{"compound": "K2Nb3O6", "space_group": "P63/mcm", "method": "r²SCAN", "density [g/cc]": 5.00, "ΔE vs. competing phases [meV/atom]": -2, "crystal binding energy relative to isolated atoms [eV per atom]": 5.98, "D(EF) [per eV per atom]": 0.16}
{"compound": "actinium nitride (AcN)", "space_group": "Fm-3m", "method": "r2SCAN+rVV10", "E_form [eV per atom]": -1.35}